DFT results

Compound; Symmetry; Method; EFG Vzz (Ba) [×10²¹ V/m²]; EFG asymmetry parameter η at the Ba site; Size of the Ba NMR quadrupolar coupling CQ [MHz]; Highest Ba NQR frequency [MHz]; EFG Vzz (Ni) [×10²¹ V/m²]; EFG asymmetry parameter η at the Ni site
Ba2NiZn4; I4/mmm; DFT-r2SCAN; -4.80; 0.00; 27.4; 13.7; 1.93; 0.00